First-principles data

Q: What does RPBE give for the (111) face of ZnNi4Tm (space group F-43m) (remark: on the Ni side of (111), next to Ni and Tm)?
A: The barrier to splitting gaseous CO in RPBE is 1.04 eV, the barrier to splitting adsorbed CO in RPBE is 2.98 eV, the transition-state energy for splitting CO in RPBE is 1.04 eV and the energy of CO's fragments side by side in RPBE is -0.42 eV.

Q: What does RPBE give for the (100) surface of TbNi4In (space group F-43m) (remark: on (100), nearest to Ni)?
A: The barrier to splitting gaseous CO in RPBE is 0.10 eV, the barrier to splitting adsorbed CO in RPBE is 1.74 eV, the transition-state energy for splitting CO in RPBE is 0.10 eV and the energy of CO's fragments side by side in RPBE is -0.92 eV.

Q: What does RPBE give for the (111) face of Ru2AcC2 (space group Fddd)?
A: The barrier to splitting gaseous CO in RPBE is 0.14 eV, the barrier to splitting adsorbed CO in RPBE is 1.61 eV, the transition-state energy for splitting CO in RPBE is 0.14 eV, the adsorption energy of whole CO in RPBE is -1.46 eV and the energy of CO's fragments side by side in RPBE is -0.59 eV.